We ran HISS on vacant O site near the boundary between non-crystalline HfO2 and non-crystalline InGaZn4O7 (2.7 Å from interface 1 on the amorphous InGaZn4O7 side) (remark: one site in one model; one charge is only metastable; includes a wider rearrangement of the stack; an unsure charge correction; a lower structure may be missing; the same calculation in HSE06 missed its lab check) and found that its +2/+1 trap level above the valence band edge of amorphous InGaZn4O7 is 4.97 eV. When gallium interstitial close to the amorphous Al2O3/amorphous InGaZn4O7 interface (on the amorphous Al2O3 side of interface 1 at 0.2 Å, 4 O neighbours in the +3 state and 3 O + 2 Zn in the +1 state) is calculated with HISS (remark: one site in one model; a metastable level in HSE06; not converged with the cell's size; the same calculation in HSE06 missed its lab check), the +2/+1 trap level above the valence band edge of amorphous InGaZn4O7 is 2.32 eV.